Computed values

r²SCAN+rVV10 gives ordered Mg₀.₇₅Zn₀.₂₅Se (Pmn2₁, orthorhombic) a bulk modulus B of 54 GPa. G0W0 from PBEsol gives Pt₃Au₂ (R3̄m, rhombohedral) (start: PBEsol) a G0W0/PBEsol hot-electron lifetime at 2 eV of 7.1 fs, an electron IMFP at 2 eV from PBEsol-based G0W0 of 8.8 nm, a G0W0/PBEsol hot-hole lifetime at 2 eV of 2.7 fs, a hole inelastic mean free path at 2 eV (G0W0 on top of PBEsol) of 1.0 nm and an electron IMFP at 5 eV from PBEsol-based G0W0 of 2.6 nm. r2SCAN predicts that MgCo₂Mn₂O₈ (Imm2, orthorhombic) (remark: the magnetic order is undecided) has a magnetization M of 0.46 μB/atom. HSE06 gives La3BiS6 (P21/m) a computed energy band gap of 1.78 eV. HSE06+D3 predicts that Na₃P (P6₃/mmc, hexagonal) has a formation enthalpy of -0.47 eV per atom. Experiment gives it a formation enthalpy of -32 kcal/mol (Na3As type). r²SCAN+rVV10 gives PrP₂ (P2₁/c, monoclinic) a V/N of 22.0 Å³/atom. r2SCAN gives NiPtF₆ (R3̄, rhombohedral) a rigidity modulus of 33 GPa and an E-modulus of 80 GPa. r2SCAN predicts that a (113)-oriented Pd₅CuIn₂ surface (P4/mmm, tetragonal) has an E_surf of 1.42 J m-2. a fit to the RPA's screening (on r²SCAN's bands) predicts that Ca₂CdN₂ (I4/mmm, tetragonal) has a screening parameter of 1.31 Å⁻¹. r²SCAN+rVV10 predicts that Zr₃Cu₂O (P4₁32, cubic) has a formation enthalpy of -0.99 eV per atom. r²SCAN, with a whole hole predicts that delafossite CuFeO₂ (R3̄m, rhombohedral) has a σ_abs at the first O K-edge XAS peak (FCH) of 0.889 Mb, an O K-edge first-peak energy with a full core hole of 532.46 eV, an O K-edge E_0 (first inflection, FCH) of 529.7 eV and an energy of the strongest O K-edge peak (full core hole) of 540.8 eV. r²SCAN+rVV10 gives RhTe (P63/mmc) a magnetization M of 0.00 μB/atom. AMSET without the carriers' screening of phonons (r²SCAN's bands fitted to HSE06's, with spin-orbit coupling) predicts that K₂Mg₃SiP₄ (C222, orthorhombic) has a ratio of POP to total scattering rate for holes in the pristine crystal at T = 900 K of 97 %, an AMSET p-type PF_best/PF_worst at 900 K and the optimal doping for the best axis of 1.6, a (S²σ)_max for hole doping along the highest-PF axis (AMSET, T = 900 K) of 6.0 μW/(cm K²), an AMSET electrical conductivity at 900 K for a hole concentration of 10¹⁹ cm⁻³ of 4 S/cm and an AMSET carrier mobility at a p-type doping level of 10¹⁹ cm⁻³ and T = 900 K of 3 cm²/(V s). r²SCAN0, of the electrons alone, at long wavelengths predicts that SrB₄O₇ (Pmn2₁, orthorhombic) has an optical birefringence of 0.004 and an index of refraction (n) of 1.704. Experiment gives SrB4O7 (Pmn21) a refractive index of 1.7377 (at 589 nm, greatest principal value). HSE06 predicts that TlMoO₂(PO₄) (Fddd, orthorhombic) has a min[E_CB2(k) − E_CB1(k)] for k near the CBM (HSE06, up to 5 eV) of 0.08 eV. Boltzmann equation in the hybrid HSE06 gives MgBe₂Se₃ (Cmc2₁, orthorhombic) (temperature: 300) a Tr(κ_ph)/3 at room temperature at the HSE06 level of 20.2 W m⁻¹ K⁻¹, a phonon thermal conductivity κ_ph in the direction where it is lowest, from the Boltzmann equation with HSE06 at room temperature of 18.73 W m⁻¹ K⁻¹, a max/min LTC anisotropy at room temperature (DFT-HSE06 + BTE) of 1.12, an average phonon linewidth as a percentage of frequency at room temperature from a BTE calculation at the HSE06 level of 0.60 % and a κ_C/(κ_P + κ_C) at room temperature (phonon BTE, HSE06) of 1.00 %. Ziman's formula (on r²SCAN's electron-phonon coupling, with PBEsol's spin-orbit correction) gives CaMgPt (Pnma, orthorhombic) a relative increase in electron-phonon resistivity with temperature at room temperature in r²SCAN (spin-orbit correction included, if any) of 0.360 % per K. r²SCAN, from the Fermi surface gives MgIrSb (F4̄3m, cubic) a mean plasma frequency of 6.56 eV. r²SCAN+rVV10 gives Bi4As2S3 (P-3m1) a crystallographic density D_x of 7.57 g/cm³, a signed distance to the hull of all other phases (positive above) of 60 meV atom⁻¹ and a cohesive energy per atom of 3.05 eV per atom. HSE06 gives Ag2O3 (Fdd2) (temperature: 300) a lattice thermal conductivity (LTC) along the highest-LTC direction, HSE06-BTE, 300 K of 42.64 W m⁻¹ K⁻¹, a mean lattice contribution to the thermal conductivity at room temperature with all elements monoisotopic (Boltzmann equation, HSE06) of 30.91 W m⁻¹ K⁻¹, a fractional four-phonon scattering rate Γ_4/Γ_tot of heat-carrying phonons at room temperature from the HSE06 Boltzmann transport equation (BTE) of 4.9 %, a Λ at κ_cum/κ_L = 0.5 (HSE06 phonon BTE, 300 K) of 111.7 nm, a lattice contribution to the a-axis thermal conductivity at room temperature (HSE06 + BTE) of 42.64 W m⁻¹ K⁻¹ and a lattice thermal conductivity κ_b at room temperature from HSE06 BTE calculations of 31.56 W m⁻¹ K⁻¹. HSE06 gives ordered HgSn₀.₅Si₀.₅P₂ (I4̄, tetragonal) a computed energy band gap of 1.20 eV. r²SCAN+rVV10 gives Ga₂SnTe (I4̄2d, tetragonal) a V/N of 29.6 Å³/atom. r2SCAN predicts that full-Heusler Co₂HfGa has a rigidity modulus of 95 GPa and an E-modulus of 239 GPa. Boltzmann equation in PET-MAD, on a structure that the potential relaxed and DFT didn't predicts that Cs₂ZnSnTe₄ (I4̄2m, tetragonal) (temperature: 300, grain: 20) has a mean phonon thermal conductivity κ_ph at room temperature from the Peierls-Boltzmann equation with a learned interatomic potential of 1.00 W m⁻¹ K⁻¹, a κ_L along the highest-κ_L direction (BTE, MLIP, 300 K) of 1.74 W m⁻¹ K⁻¹, a κ_L along the lowest-κ direction at room temperature (MLIP, BTE) of 0.63 W m⁻¹ K⁻¹, a max-to-min anisotropy ratio of the phonon thermal conductivity at room temperature from BTE calculations with a machine-learned force field of 2.78, a κ_L,avg (300 K, isotopically pure, BTE, MLIP) of 1.01 W m⁻¹ K⁻¹ and a mean ratio of phonon linewidth to phonon frequency at room temperature from the Boltzmann equation with MLIP force constants of 2.60 %. r²SCAN+U gives CaMg₆MnO₈ (P4/mmm, tetragonal) a Λ_50 (r2SCAN+U phonon BTE, 300 K) of 78.6 nm and a four-phonon contribution to the total scattering rate of heat-carrying phonons at room temperature (BTE, r2SCAN+U) of 7.9 %. r2SCAN predicts that Mn₂Au₅ (C2/m, monoclinic) has a magnetization M of 0.00 μB/atom. r²SCAN+U gives Ca₂Co₃O₈ (P1̄, triclinic) (remark: the magnetic order is undecided) a highest magnetic moment on any atom of 0.91 μ_B, a volume magnetization μ_0M of 0.08 T and a FM stabilisation energy against the most favourable competing order of -4 meV per magnetic atom. PBEsol, with HSE06's band energies predicts that InGeO3 (P-31m) has an electron weighted mobility μ_w (mobility × DOS mass^(3/2)) of 35 cm²/(V s) and a μ_e along c of 280 cm²/(V s). r2SCAN predicts that Sr6Mg23 (Fm-3m) has a rigidity modulus of 18 GPa and an E-modulus of 46 GPa. r2SCAN predicts that Mn₃TeO₆ (R3̄, rhombohedral) has a bulk modulus B of 133 GPa. r2SCAN gives a (114)-oriented Mn₃Co₄Ge surface (I4/mmm, tetragonal) an E_surf of 2.23 J m-2. r²SCAN+rVV10 predicts that Ag₄(SO₄)Te (P2₁3, cubic) has a crystallographic density D_x of 6.73 g/cm³, a signed distance to the hull of all other phases (positive above) of -9 meV atom⁻¹ and a cohesive energy per atom of 3.73 eV per atom.